First-principles data

Within r2SCAN+rVV10, atomic sulfur adsorbed on the Si(100)-(2×1) surface with one OH and one H per dimer, all OH groups on the same side of the dimer row (0.85 adsorbates per nm²) (remark: a bond of the surface opens) is found to have an E_def,surf of 1.67 eV, an adsorbate-surface interaction energy E_int at the adsorbed geometry of -6.33 eV, an adsorption energy contribution from nonlocal vdW correlation of -0.15 eV, a ΔZPE of adsorption of 0.05 eV and a highest adsorbate harmonic frequency of 503 cm^-1. CH3 adsorbed on Ru(0001), with a full layer of H in fcc hollows (coverage 0.99 per nm², intact) was studied in r2SCAN+rVV10 (remark: at best metastable, as a reacted form is lower in r2SCAN+rVV10), where its E_def,surf equals 0.32 eV, its ΔE_def of the adsorbate equals 0.27 eV, its adsorbate-surface interaction energy E_int at the adsorbed geometry equals -1.65 eV, its adsorption energy contribution from nonlocal vdW correlation equals -0.17 eV, its ΔZPE of adsorption equals 0.18 eV and its highest adsorbate harmonic frequency equals 3146 cm^-1. TaCl5/O-terminated TiN(111), O filling the next N layer, one in three O bearing H (molecularly adsorbed at 1.08 per nm²) was studied in r2SCAN+rVV10 (remark: an idealized termination; a bond of the surface opens), where its E_def,surf equals 1.80 eV, its ΔE_def of the adsorbate equals 0.76 eV, its adsorbate-surface interaction energy E_int at the adsorbed geometry equals -3.64 eV, its adsorption energy contribution from nonlocal vdW correlation equals -0.35 eV, its ΔZPE of adsorption equals 0.01 eV and its highest adsorbate harmonic frequency equals 403 cm^-1. CH3 adsorbate on a hydroxylated α-Al2O3(0001) surface with a bridging OH coverage of 15.3 per nm² (molecularly adsorbed at 0.73 per nm²) was studied in r2SCAN+rVV10, where its E_def,surf equals 0.00 eV, its ΔE_def of the adsorbate equals 0.00 eV, its adsorbate-surface interaction energy E_int at the adsorbed geometry equals -0.22 eV, its adsorption energy contribution from nonlocal vdW correlation equals -0.10 eV, its ΔZPE of adsorption equals 0.05 eV and its highest adsorbate harmonic frequency equals 3274 cm^-1. In(EtCp) adsorbed on bare Cu(111) (molecularly adsorbed at 1.14 per nm²) was studied in r2SCAN+rVV10, where its E_def,surf equals 0.01 eV, its ΔE_def of the adsorbate equals 0.13 eV, its adsorbate-surface interaction energy E_int at the adsorbed geometry equals -1.94 eV and its adsorption energy contribution from nonlocal vdW correlation equals -0.61 eV. FNO adsorbed on α-cristobalite SiO2(101) with 4.9 × 10¹⁴ single silanols per cm² (molecularly adsorbed at 0.61 per nm²) was studied in r2SCAN+rVV10, where its E_def,surf equals 0.24 eV, its ΔE_def of the adsorbate equals 0.16 eV, its adsorbate-surface interaction energy E_int at the adsorbed geometry equals -0.94 eV, its adsorption energy contribution from nonlocal vdW correlation equals -0.12 eV, its ΔZPE of adsorption equals 0.04 eV and its highest adsorbate harmonic frequency equals 2080 cm^-1. Within r2SCAN+rVV10, Ta(NtBu)(NEt2)3 adsorbed on a free monolayer of MoS2 (molecularly adsorbed at 0.72 per nm²) is found to have an E_def,surf of 0.00 eV, a ΔE_def of the adsorbate of 0.05 eV, an adsorbate-surface interaction energy E_int at the adsorbed geometry of -1.02 eV and an adsorption energy contribution from nonlocal vdW correlation of -0.89 eV. Within r2SCAN+rVV10, ZnEt2 adsorbed on hydroxylated wurtzite ZnO(10-10), with 3.0 terminal OH, 3.0 bridging OH and 3.0 H2O per nm² (molecularly adsorbed at 0.75 per nm²) is found to have an E_def,surf of 0.07 eV, a ΔE_def of the adsorbate of 0.09 eV, an adsorbate-surface interaction energy E_int at the adsorbed geometry of -0.99 eV and an adsorption energy contribution from nonlocal vdW correlation of -0.44 eV. atomic F adsorbed on fluorinated anatase TiO2(001), with 4.7 terminal F per nm² (0.78 adsorbates per nm²) was studied in r2SCAN+rVV10 (remark: distant slab atoms move, so it may depend on the cell's size; the real surface's reconstruction is left out), where its E_def,surf equals 2.40 eV, its adsorbate-surface interaction energy E_int at the adsorbed geometry equals -4.46 eV, its adsorption energy contribution from nonlocal vdW correlation equals -0.13 eV, its ΔZPE of adsorption equals 0.06 eV and its highest adsorbate harmonic frequency equals 732 cm^-1. EtSH adsorbed on amorphous HfO2 with 6.7 F per nm² (coverage 0.84 per nm², intact) was studied in r2SCAN+rVV10 (remark: one small patch, and a learned potential made the glass; the surface is metastable, as it has a lower form), where its E_def,surf equals 0.21 eV, its ΔE_def of the adsorbate equals 0.04 eV, its adsorbate-surface interaction energy E_int at the adsorbed geometry equals -1.43 eV and its adsorption energy contribution from nonlocal vdW correlation equals -0.27 eV. Within r2SCAN+rVV10, (2,4-dimethylpentadienyl)(ethylcyclopentadienyl)ruthenium adsorbed on hydroxylated monoclinic ZrO2(-111), with 4.5 bridging OH per nm² (molecularly adsorbed at 0.75 per nm²) is found to have an E_def,surf of 0.14 eV, a ΔE_def of the adsorbate of 0.05 eV, an adsorbate-surface interaction energy E_int at the adsorbed geometry of -1.21 eV and an adsorption energy contribution from nonlocal vdW correlation of -0.62 eV.